| Formula | Space group | Case | Functional | Result |
|---|---|---|---|---|
| NbN (niobium nitride) | No. 63 | fixed MoN cell | DFT (PBEsol) | density of states within about 0.4 eV of the Fermi energy 0.304 states/eV per atom |
| CrCoPt₆ | No. 99 | - | LDA (VWN) | density of states within about 0.4 eV of the Fermi energy 1.342 states/eV per atom; highest spin moment of any atom 2.425 μ_B |
| Cu₃Fe₇Ni₂Pd₂ | No. 99 | - | HSE06 hybrid DFT | density of states within about 0.4 eV of the Fermi energy 0.411 states/eV per atom; spin polarization around the Fermi energy -48.68 %; highest spin moment of any atom 3.278 μ_B |
| Rb₂MnFeC₆N₆ | No. 225 | ε_[111] = +0.5%, uniaxial | r2SCAN-L | density of states within about 0.4 eV of the Fermi energy 0.257 states/eV per atom; spin polarization around the Fermi energy -99.05 %; highest spin moment of any atom 0.936 μ_B |
| LaFe3Ge2 | P63/mmc | spins ferromagnetic | DFT (PBEsol) | density of states within about 0.4 eV of the Fermi energy 0.843 states/eV per atom; spin polarization around the Fermi energy -20.07 %; highest spin moment of any atom 2.427 μ_B |
| V₂WN₃ | No. 143 | +1% biaxial strain parallel to (0001) | DFT-LDA | density of states within about 0.4 eV of the Fermi energy 0.636 states/eV per atom |
| W₂V₂S₅Te₃ | No. 6 | -2.25% biaxial strain parallel to (100) | OFR2 | density of states within about 0.4 eV of the Fermi energy 0.540 states/eV per atom |
| WVO₄ | No. 109 | ε_[100] = +1.5%, uniaxial | TASK | density of states within about 0.4 eV of the Fermi energy 0.358 states/eV per atom |
| Nb₄Mo₂Co₇ | No. 160 | under biaxial strain of +3.6% in the (0001) plane, other dimensions fixed | DFT (PBEsol) | density of states within about 0.4 eV of the Fermi energy 1.307 states/eV per atom; spin polarization around the Fermi energy -8.41 %; highest spin moment of any atom 1.307 μ_B; mean in-plane normal stress in the tension-positive convention 17.31 GPa |
| GeP2 | Pa-3 | - | HSE06 hybrid DFT | density of states within about 0.4 eV of the Fermi energy 0.178 states/eV per atom |
| Ti₄PtNiAl₆ | No. 44 | under biaxial strain of +1% in the (001) plane, other dimensions fixed | vdW-DF-cx | density of states within about 0.4 eV of the Fermi energy 0.722 states/eV per atom |
| ScGeTe₄ | No. 36 | under an applied pressure of 1.5 GPa | v2-sregTM | density of states within about 0.4 eV of the Fermi energy 0.403 states/eV per atom |